Calculated properties

AlPd₂La in P6₃/mmc, hexagonal; PBEsol; formation enthalpy -0.9 eV/atom
Mg₂SeTe in P4/mmm, tetragonal; WC (remark: doubtful: it includes the strain energy of another functional's geometry); formation enthalpy -1.0 eV/atom
PdCo₄Fe in P3m1, trigonal; HSE06; formation enthalpy -0.2 eV/atom
GaS in R-3m; r²SCAN+D3(BJ); formation enthalpy -0.8 eV/atom [observed: GaS (P63/mmc): formation enthalpy -194.1 kJ/mol (298 K)]
PtN₂O₂ in R3̄m, rhombohedral; LDA (remark: doubtful: it relaxed to a cell whose proportions differ from the given one's by over 8%); formation enthalpy -0.5 eV/atom
LaNaTe₂ in P3̄m1, trigonal; r2SCAN; formation enthalpy -1.6 eV/atom
In₂Cs in Imma, orthorhombic; HSE06; formation enthalpy -0.1 eV/atom
KRuF6 in R-3; PBEsol; formation enthalpy -2.1 eV/atom
GaIn₃P₂As₂ in P3m1, trigonal; rev-vdW-DF2 (remark: doubtful: it includes the strain energy of another functional's geometry); formation enthalpy -0.2 eV/atom
Bi4Se3O4 in Amm2; r2SCAN; formation enthalpy -0.9 eV/atom
NbVRuC in P-3m1; rMS-RPBEl (remark: doubtful: it includes the strain energy of another functional's geometry); formation enthalpy -0.3 eV/atom
Hg₃Mg₂OTe₄ in R3m, rhombohedral; SCAN (remark: doubtful: it includes the strain energy of another functional's geometry); formation enthalpy -0.4 eV/atom